[r2SCAN+rVV10] C13H13N3OS (P21): absolute value of the nuclear quadrupole coupling constant of sulfur = 35.7 MHz, highest-frequency S NQR line = 19.5 MHz
[r2SCAN] Ca2LaGa6 (No. 191): bulk modulus = 59 GPa